Calculated properties

Calculations on AgAuInAlS2Se2 [C2, monoclinic] with LAK (remark: doubtful: it includes the strain energy of another functional's geometry) yield an E_mix (ref. Au2InAlS2Se2 and Ag2InAlS2Se2, both C2) of 28.11 meV atom⁻¹.